Simulation summary

With MS-B86bl, we obtain for NbMoRu (P4/nmm, no. 129) a N(E) within ~0.2 eV of E_F of 0.700 states/eV per atom.
With rVV10, we obtain for NbSnS₂Se₂ (P6̄m2, no. 187) a N(E) within ~0.2 eV of E_F of 0.647 states/eV per atom.
With r2SCAN, we obtain for Mo₃Cu (Immm, no. 71) (lattice fixed to that of Mo₃Ag) a N(E) within ~0.2 eV of E_F of 0.796 states/eV per atom, a mean Fermi velocity ⟨v_F⟩ of 4.021 10⁵ m/s, a direction-averaged ω_p of 5.088 eV and a ρ_0λ averaged over transport directions of 9.118 10⁻¹⁶ Ω m².
Calculations on Ti4GeC2P (P-6m2) (on the lattice of Hf4GeC2P) with HSE06 (remark: doubtful: the average over energy may be far from the value at the Fermi level itself, and can even change the other way) yield a N(E) within ~0.2 eV of E_F of 0.317 states/eV per atom.
Calculations on Sr₂Fe₂OSe₂F₂ (I4/mmm, no. 139) (at a pressure of 12 GPa) with PBEsol yield a N(E) within ~0.2 eV of E_F of 0.482 states/eV per atom, a spin polarisation in the vicinity of the Fermi level of -10.73 % and a highest spin moment of any atom of 2.020 Bohr magnetons.
With r2SCAN+rVV10, we obtain for BaPdIn (P-6m2) a N(E) within ~0.2 eV of E_F of 0.792 states/eV per atom and a mean Fermi velocity ⟨v_F⟩ of 4.569 10⁵ m/s.
Calculations on Pt₂RhCu₅ (I4/mmm, no. 139) with r2SCAN+SOC yield a N(E) within ~0.2 eV of E_F of 0.799 states/eV per atom.
With OFR2, we obtain for SrMoF₆ (C2/m, no. 12) a N(E) within ~0.2 eV of E_F of 0.732 states/eV per atom, a spin polarisation in the vicinity of the Fermi level of 100 % and a highest spin moment of any atom of 1.689 Bohr magnetons.
With r2SCAN+D3(BJ), we obtain for TiCuB (Cmcm, no. 63) (-2.25% isotropic strain within the (001) plane) a N(E) within ~0.2 eV of E_F of 0.316 states/eV per atom, a ΔE vs. the undeformed cell of 14.16 meV per atom and a mean in-plane stress (negative in compression) of -9.813 GPa.
Calculations on In₂BiSe (R3̄m, no. 166) with r2SCAN yield a N(E) within ~0.2 eV of E_F of 0.370 states/eV per atom, a mean Fermi velocity ⟨v_F⟩ of 9.079 10⁵ m/s, a shear modulus (VRH average) of 16.60 GPa, a polycrystalline Young's modulus (Hill) of 44.97 GPa, a stiffness matrix element C11 of 70.83 GPa and a stiffness matrix element C12 of 40.58 GPa.
Calculations on TiIrRuGe (I4̄m2, no. 119) with TASK yield a N(E) within ~0.2 eV of E_F of 0.268 states/eV per atom and a mean Fermi velocity ⟨v_F⟩ of 6.690 10⁵ m/s.
Calculations on V₂Pd (P4/nmm, no. 129) with HSE12+SOC yield a N(E) within ~0.2 eV of E_F of 0.577 states/eV per atom.
Calculations on MoV2 (Fd-3m) with r2SCAN yield a N(E) within ~0.2 eV of E_F of 0.558 states/eV per atom, a shear modulus (VRH average) of 80.72 GPa, a polycrystalline Young's modulus (Hill) of 216.5 GPa, a stiffness matrix element C11 of 340.6 GPa, a stiffness matrix element C12 of 170.3 GPa and a stiffness matrix element C44 of 77.90 GPa.
Calculations on VCr3B2 (Fmm2) (+1.6% uniaxial strain along [001]) with HSE06 yield a N(E) within ~0.2 eV of E_F of 0.518 states/eV per atom, a ΔE vs. the undeformed cell of 3.456 meV per atom and a σ_uniaxial (tensile > 0) of 4.326 GPa.
With r2SCAN, we obtain for Ni₃SnN (Pm3̄m, no. 221) (-3% isotropic strain within the (111) plane) a N(E) within ~0.2 eV of E_F of 0.552 states/eV per atom, a ΔE vs. the undeformed cell of 10.09 meV per atom and a mean in-plane stress (negative in compression) of -5.003 GPa.
With HSE06, we obtain for ErFe₂Si₂ (I4/mmm, no. 139) (+2% isotropic strain within the (001) plane) (remark: doubtful) a N(E) within ~0.2 eV of E_F of 0.250 states/eV per atom.
With HSE06, we obtain for Hf₂S (P6₃/mmc, no. 194) (-1.5% isotropic strain within the (0001) plane) (remark: doubtful) a N(E) within ~0.2 eV of E_F of 0.387 states/eV per atom.
With HSE03, we obtain for Ca₂Sn₂SiP (P4mm, no. 99) (lattice fixed to that of Ca₂Sn₂AsP) a N(E) within ~0.2 eV of E_F of 0.345 states/eV per atom.
Calculations on V₂NSb (P6₃/mmc, no. 194) (lattice fixed to that of V₂NAs) with HISS+SOC (remark: doubtful: it relaxed to a cell whose proportions differ from the given one's by over 8%) yield a N(E) within ~0.2 eV of E_F of 0.661 states/eV per atom.
Calculations on BaSb (C2/m, no. 12) with SG4 yield a N(E) within ~0.2 eV of E_F of 0.274 states/eV per atom and a mean Fermi velocity ⟨v_F⟩ of 2.821 10⁵ m/s.
With r2SCAN, we obtain for GaAl₃N₂P₂ (Cmm2, no. 35) a N(E) within ~0.2 eV of E_F of 0.075 states/eV per atom.
With SCAN, we obtain for C15 NbCo2 (Fd-3m) a N(E) within ~0.2 eV of E_F of 1.460 states/eV per atom.
Calculations on Hf₂PdN (R3̄m, no. 166) with LDA yield a N(E) within ~0.2 eV of E_F of 0.548 states/eV per atom and a mean Fermi velocity ⟨v_F⟩ of 3.924 10⁵ m/s.
Calculations on SrCa3Ge4 (Cm) (+1% uniaxial strain along [100]) with PBEsol yield a N(E) within ~0.2 eV of E_F of 0.435 states/eV per atom, a ΔE vs. the undeformed cell of 0.704 meV per atom and a σ_uniaxial (tensile > 0) of 0.814 GPa.
Calculations on Y2Cu2Ga (Cmmm) with HSE06 yield a N(E) within ~0.2 eV of E_F of 0.461 states/eV per atom.
Calculations on ZrCuInAl (Pmmm) with LDA yield a N(E) within ~0.2 eV of E_F of 0.344 states/eV per atom and a mean Fermi velocity ⟨v_F⟩ of 5.866 10⁵ m/s.
With optB88-vdW, we obtain for SrIrRh (Imma, no. 74) a N(E) within ~0.2 eV of E_F of 1.028 states/eV per atom.
Calculations on MgScCu₂ (Fm3̄m, no. 225) with LDA yield a N(E) within ~0.2 eV of E_F of 0.667 states/eV per atom and a mean Fermi velocity ⟨v_F⟩ of 4.936 10⁵ m/s.
Calculations on PtPdTe₄ (P3̄m1, no. 164) with WC (remark: doubtful: the average over energy may be far from the value at the Fermi level itself, and can even change the other way) yield a N(E) within ~0.2 eV of E_F of 0.466 states/eV per atom.
With HSE06, we obtain for Hf₂Si (I4/mcm, no. 140) ([110] axis strained uniaxially by -2%) a N(E) within ~0.2 eV of E_F of 0.341 states/eV per atom, a ΔE vs. the undeformed cell of 5.681 meV per atom and a σ_uniaxial (tensile > 0) of -4.893 GPa.
Calculations on Ta₂V₃Cr (R3̄m, no. 166) with PBEsol yield a N(E) within ~0.2 eV of E_F of 0.683 states/eV per atom, a shear modulus (VRH average) of 83.01 GPa, a polycrystalline Young's modulus (Hill) of 221.9 GPa, a stiffness matrix element C11 of 332.3 GPa, a stiffness matrix element C12 of 161.3 GPa and a stiffness matrix element C13 of 178.8 GPa.
With HSE06, we obtain for Ti₂AgAl₃ (Cmmm, no. 65) (+0.75% isotropic strain within the (010) plane) a N(E) within ~0.2 eV of E_F of 0.285 states/eV per atom, a ΔE vs. the undeformed cell of 1.159 meV per atom and a mean in-plane stress (negative in compression) of 1.530 GPa.